| Formula | Space group | Case | Method | Remark | Density of electronic states g(E) within roughly 0.2 eV on either side of the Fermi level [states/eV per atom] |
|---|---|---|---|---|---|
| PtNiAl₂(100) slab | #139 | 4.1 Å film | DFT-LDA | - | 0.543 |
| L10 AuAg | P4/mmm | (101) surface, 7.2 Å film | DFT (PBE) | - | 0.333 |
| HfNbCN(11-20) slab | #156 | 7.7 Å film | DFT (PBE) | - | 0.610 |
| AgIn(100) slab | #12 | 9.6 Å film | WC | doubtful | 0.374 |
| Pt₂Pd₃(001) slab | #71 | 20.9 Å film | DFT (PBE) | - | 2.071 |
| hcp zinc(0001) slab | - | 12.3 Å film | PBE+D3(BJ) | - | 0.162 |
| NbNBr | #156 | nanosheet, 3 layers | PBE+D3(BJ) | - | 1.153 |
| cesium | - | (110)-oriented film, about 8 Å thick, with Ba for the outermost Cs | DFT (PBE) | - | 1.922 |
| tantalum(110) slab | #229 | 13.9 Å film | WC | - | 1.272 |
| Ti₂AlC MAX phase(10-10) slab | #194 | 8.0 Å film | DFT (PBEsol) | - | 0.691 |
| FeB-type hafnium monosilicide(001) slab | - | 10.4 Å film | DFT (r2SCAN) | - | 0.569 |
| Th₂Ag | - | (101)-oriented film, about 9 Å thick | DFT-LDA | - | 1.363 |
| ZrTi₂N₃(10-10) slab | #164 | 10.6 Å film | PW91 | - | 0.467 |
| TaTiSi₄(110) slab | #22 | 4.1 Å film | DFT (PBEsol) | - | 0.693 |
| C14 TaCo₂(10-10) slab | #194 | 8.1 Å film | DFT (PBEsol) | - | 1.408 |
| MoCoNiSi6 | I4mm | - | DFT (PBE) | - | 0.338 |